{"compound": "ScMnFe2Co2", "space_group": "Imm2", "method": "DFT (LDA)", "remark": "doubtful: it includes the strain energy of another functional's geometry", "energy relative to the composition-weighted average of ScMnFe4 and ScMnCo4 in their F-43m forms [meV/atom]": -15.24}